At the r²SCAN level, a tetragonal Mo₄VSi₃(101) slab in I4/mcm (6.4 Å film) shows a work function of 4.29 eV. At the PBEsol level, a tetragonal Rh₂NbCa(110) slab in P4/mmm (4.4 Å film) shows a work function of 3.59 eV. At the r2SCAN+D3(BJ)-ATM level, a neutral Te vacancy in a sheet of ZrTe (36-atom cell) shows a work function of 3.71 eV. At the optPBE-vdW level, a tetragonal ZnPd₄Sc₅(110) slab in P4/mmm (4.6 Å film) shows a work function of 3.65 eV. At the HISS level, a cubic GaRh₂Mn(110) slab in Fm3̄m (10.6 Å film) shows a work function of 4.58 eV. According to PBEsol, a tetragonal Al₂MnTi(110) slab in P4/mmm (5.9 Å film) has a work function of 4.28 eV. At the PBEsol level, a monoclinic Ag₈AuPt₂(001) slab in C2/m (12.2 Å film) shows a work function of 4.61 eV. At the r2SCAN+SOC level, a monoclinic Pd₂Pt₃Fe₄(001) slab in C2/m (7.7 Å film) shows a work function of 4.81 eV. At the HSE06 level, the (010) surface of Nb5Cr in Cmmm (6.7 Å film) (remark: doubtful: the k-mesh, or the interpolation on it, may be too coarse) shows a work function of 4.63 eV. According to PBEsol, a tetragonal Co₃Mn(100) slab in I4/mmm (5.2 Å film) has a work function of 4.78 eV. At the HSE12s level, the (101) surface of RuCu2Al3 in P4/mmm (14.2 Å film) shows a work function of 4.45 eV. According to r²SCAN, the (110) surface of CrMnRuSb in F-43m (4.3 Å film) has a work function of 4.24 eV.